Simulation summary

sodium calcium manganese bromide (NaCaMnBr₆) (P312) | r²SCAN+U+rVV10 | plasma frequency: 0.91 eV | rms Fermi velocity: 1.09 ×10⁵ m/s | resistivity times mean free path: 69.5 ×10⁻¹⁶ Ω m² | lowest plasma frequency: 0.85 eV | highest plasma frequency: 1.02 eV | resistivity times mean free path along best axis: 55.7 ×10⁻¹⁶ Ω m²